DFT results

akimotoite (magnesium metasilicate), point defect H<sub>O</sub>, substitution level 1/42 | AM05 | calculated widest gap near the Fermi level: 4.315 eV | calculated gap between filled and empty levels: 0.909 eV; vs experiment: undoped MgSiO3 (enstatite, Pbca): band gap = 8.8 eV (300 K, normal-incidence specular reflectance)
GaNi<sub>4</sub>Ir<sub>2</sub>Si in #115, point defect Ge<sub>Si</sub>, substitution level 1/4 | DFT-PBEsol | lattice constant a: 3.747 Å | lattice constant c: 6.811 Å | mean distance from the doped site to its 12 nearest neighbours: 2.562 Å | change in volume per atom: 0.571 %
hexagonal BaTiO3 in P63/mmc, Zr substituting for Ti (site 1 of 2), 1 in 6 | DFT-r2SCAN | lattice constant a: 5.777 Å | lattice constant c: 14.12 Å | mean distance from the doped site to its 6 nearest neighbours: 2.090 Å | change in volume per atom: 2.976 %
Ta<sub>3</sub>Zr<sub>2</sub>C<sub>5</sub> in #139, point defect v<sub>Ta</sub><sup>0</sup> (site 2 of 2), 50-atom cell, μ<sub>i</sub> = μ<sub>i</sub>(pure element) | BEEF-vdW (remark: doubtful: it includes the strain energy of another functional's geometry) | formation energy: 4.02 eV
rubidium calcium trifluoride in #127, (100) surface, 12.5 Å thick film | GW (G₀W₀@PBEsol) (remark: doubtful) | calculated band gap: 9.65 eV; vs experiment: bulk RbCaF3 (Pm-3m): band gap = 10.9 eV
ordered KSbS<sub>0.5</sub>TeSe<sub>0.5</sub> in #1 | DFT-PBEsol | mean electron effective mass: 0.35 m_e
Zn<sub>2</sub>Rh<sub>2</sub>NbHf<sub>7</sub> in #8, closely spaced dopants | DFT-PBEsol (remark: doubtful) | interaction energy of the pair (negative for attraction): -0.109 eV
NbIr2Cu in I4/mmm, Fe substituting for Cu, 12.5% Fe | HISS | density of states within about 0.4 eV of the Fermi level: 0.344 states/eV per atom | spin polarisation near the Fermi level: -1.34 % | net spin moment of the cell: 3.784 μB | largest spin moment on one atom: 3.494 μB
CrAl2 in I41/amd, (001) surface, 17.3 Å film | DFT-r2SCAN | calculated band gap: 0.00 eV
cesium tetrahydridoborate in #216, (001) surface, 14.4 Å thick film | HISS (remark: doubtful: it includes the strain energy of another functional's geometry) | surface energy: 0.09 J/m2
CaLaAuZn in F-43m, (110) surface, 7.7 Å film | DFT-r2SCAN | surface energy: 0.83 J/m2
Ga<sub>3</sub>AsSb<sub>2</sub> in #25, point defect v<sub>Ga</sub><sup>0</sup> (site 3 of 4), 24-atom cell, μ<sub>i</sub> = μ<sub>i</sub>(pure element) | DFT (LDA) (remark: doubtful: it includes the strain energy of another functional's geometry) | formation energy: 2.47 eV